Computed values

La3PbH (Pm-3m) | DFT-PBEsol | ω_log 8.4 meV | clean-limit London penetration depth 83 nm | ξ_clean 12 nm | relative spread of the superconducting gap Δk across the Fermi surface 57 % | electron–phonon coupling constant times mean square phonon energy 1137 meV²
ScZr2Sn (P4/mmm) | DFT-PBEsol | ω_log 12.1 meV | clean-limit London penetration depth 63 nm | ξ_clean 36 nm | relative spread of the superconducting gap Δk across the Fermi surface 56 % | electron–phonon coupling constant times mean square phonon energy 191 meV²
IrYC₂ (No. 38) | DFT-PBEsol | ω_log 23.1 meV | clean-limit London penetration depth 72 nm | ξ_clean 1248 nm | electron–phonon coupling constant times mean square phonon energy 634 meV²
BeTc₂ (No. 140) | DFT-PBEsol | ω_log 23.6 meV | clean-limit London penetration depth 43 nm | ξ_clean 290 nm | relative spread of the superconducting gap Δk across the Fermi surface 39 % | electron–phonon coupling constant times mean square phonon energy 373 meV²
RuIrBe2 (Fm-3m) | DFT-PBEsol | ω_log 16.7 meV | clean-limit London penetration depth 26 nm | ξ_clean 147 nm | relative spread of the superconducting gap Δk across the Fermi surface 55 % | electron–phonon coupling constant times mean square phonon energy 389 meV²
Pd₂BaP₄ (No. 139) | DFT-PBEsol | ω_log 15.9 meV | electron–phonon coupling constant times mean square phonon energy 235 meV²
BeHfB (No. 109) | DFT-PBEsol | ω_log 30.5 meV | clean-limit London penetration depth 46 nm | ξ_clean 448 nm | relative spread of the superconducting gap Δk across the Fermi surface 22 % | electron–phonon coupling constant times mean square phonon energy 1008 meV²
ThSi2-type barium digermanide | DFT-PBEsol | ω_log 9.6 meV | clean-limit London penetration depth 96 nm | ξ_clean 71 nm | relative spread of the superconducting gap Δk across the Fermi surface 31 % | electron–phonon coupling constant times mean square phonon energy 114 meV²